Simulation summary

## Na2MoO4 (space group Fd-3m), +1% uniaxial strain along [001]
PBEsol results
remark: doubtful
electron effective mass m*: 4.49 m₀

## GeSi6 (space group R3m), +2% biaxial strain in the (0001) plane
LDA results
remark: doubtful: a label or description may not fit the structure that was computed
electron effective mass m*: 0.29 m₀